Compound & Symmetry & Method & Result \\
\hline
monoclinic calcium D-gluconate (C$_{12}$H$_{22}$CaO$_{14}$) & C2 & r2SCAN+rVV10 & hole mass (along b) 1.9 m_e; hole mass (at 7° from a) 49 m_e \\
orthorhombic Hf$_{7}$B$_{6}$C$_{3}$ & Cmmm & r2SCAN & formation energy -1.0 eV/atom \\
tetragonal Fr$_{3}$PtO$_{4}$ & I4/mmm & r2SCAN & formation energy -1.1 eV/atom \\
monoclinic AlGeBr$_{5}$ & Cc & r2SCAN+rVV10 shifted to the HSE06 gap & refractive index at 589 nm (at 58° from c) 2.00; refractive index at 589 nm (along b) 2.04; refractive index at 589 nm (at 31° from a) 2.10 \\
CaPd4 & Imma & r2SCAN & absorption of a small sphere in water (400 to 700 nm) 20 μm²/μm³; absorption of a small sphere in water (700 to 1350 nm) 6.0 μm²/μm³ \\
tetragonal Ba$_{3}$Ta$_{4}$MoO$_{15}$ & P4/mbm & r2SCAN+U & magnetic moment 0.0 μB/atom \\
hexagonal RbGaSn & P6$_{3}$/mmc & r2SCAN & states at Fermi level with spin-orbit coupling 0.006 per eV per atom \\
rhombohedral Ba$_{9}$As$_{4}$S$_{15}$ & R3m & r2SCAN+rVV10 & electron density of states mass 2.7 m_e; effective density of conduction states at 300 K 1.1e+20 per cm³; distance to the next conduction band 0.41 eV; hole mass 3.3 m_e; hole density of states mass 4.3 m_e; effective density of valence states at 300 K 2.2e+20 per cm³ \\